Simulation summary

Compound, Space group, Theory, Result
tetragonal CaO₉Sr₂Ti₃, P4/mmm, HSE06, calculated direct band gap 3.79 eV; calculated band gap with SOC 3.36 eV
layered perovskite potassium tetrafluorozincate, -, HSE06, calculated direct band gap 8.22 eV
monoclinic O₅SeZn₂, C2/c, HSE06, calculated direct band gap 2.76 eV; calculated band gap with SOC 2.64 eV
orthorhombic BaCdMgSe₃, Cmcm, HSE06, calculated direct band gap 2.81 eV; calculated band gap with SOC 2.71 eV